- HfTiO4 (space group P2/c), -1% uniaxial strain along [001]: GGA-PBE (remark: doubtful: the differences between the cells may be largely numerical noise or rounding) electron effective mass 3.76 m_e
- hexagonal CrSi$_2$: optB88-vdW electron effective mass 0.86 m_e [experiment: electron mass 20.2 m_e (C40, density-of-states)]
- rock-salt LiCl (space group Fm-3m), at 4.5 GPa: GLLB-SC electron effective mass 0.46 m_e
- HfGeSi$_2$O$_8$ (space group Imm2, no. 44), +2% biaxial strain parallel to (001): AM05 electron effective mass 0.36 m_e